Calculated properties

compound & space group & system & functional & result \\
\hline
Ti$_{6}$Sn$_{2}$N & P$\bar{3}$m1 & (10$\bar{1}$0) face, TiSn termination above 2 Ti & DFT-r2SCAN & surface relaxation Δz of the outer Ti atoms (relative to the slab center, outward positive) -0.02 Å; surface relaxation Δz of the outer Sn atoms (relative to the slab center, outward positive) 0.07 Å \\
ScNbCo2Bi2 & Pmn21 & (001) surface, ending in half a plane of Co over ScBi & DFT-r2SCAN & workfunction 3.59 eV \\
CaMnC & P4/nmm & - & r2SCAN+rVV10 & NN Mn–C separation 2.00 Å; NN Ca–C separation 2.82 Å \\
ordered In$_{0.25}$Ga$_{0.75}$Sb & P$\bar{4}$3m & (210) face, half a plane of InGa termination above Sb & r2SCAN+rVV10 & surface relaxation Δz of the outer In atoms (relative to the slab center, outward positive) -0.78 Å; surface relaxation Δz of the outer Ga atoms (relative to the slab center, outward positive) -1.08 Å \\